Computed values

Task: estimate the vdW-DF-C09 result for AgBaO<sub>4</sub>P in P-42c.
Answer: formation energy -2.08 eV/atom

Q: What does DFT-HSE06 give for Ba<sub>3</sub>MoO<sub>9</sub>Y<sub>2</sub> in P-3m1?
A: The formation energy is -3.04 eV/atom.

Q: What does DFT-PBEsol give for LuPY in P4/nmm?
A: The formation energy is -1.01 eV/atom.

Q: What does DFT-r2SCAN give for Mo<sub>2</sub>TaTe<sub>6</sub> in P-6m2 (remark: doubtful: it includes the strain energy of another functional's geometry)?
A: The formation energy is -0.34 eV/atom.